Computed values

[HSE] F2Ge2Ho3LiO8 in C2/c: formation energy = -3.02 eV per atom
[HSEsol] Lu2MoO6 in C2/c: formation energy = -3.05 eV per atom
[r²SCAN] spinel Fe2O4Zn in Fd-3m: formation energy = -1.65 eV per atom [experimental value: formation enthalpy = -1171 kJ/mol (cubic)]
[r²SCAN] Sc8Ni2Rh in C2/m: formation energy = -0.39 eV per atom
[r²SCAN] monoclinic Nb6C5 in C2/m: formation energy = -0.70 eV per atom
[r²SCAN+rVV10] AgAlS2 in P3m1: formation energy = -0.85 eV per atom
[r²SCAN+U] O5SiV2 in Fddd: formation energy = -2.75 eV per atom
[r²SCAN] Zr4Ni3Rh in Pmm2: formation energy = -0.55 eV per atom
[r²SCAN] AuCeIn in P-62m: formation energy = -0.80 eV per atom
[r²SCAN] Mo2Sc5 in I4/mmm: formation energy = 0.05 eV per atom
[r²SCAN] Nb2Ru3Zn in Cmmm: formation energy = -0.35 eV per atom
[r²SCAN] Ga3Ni2 in P-3m1: formation energy = -0.43 eV per atom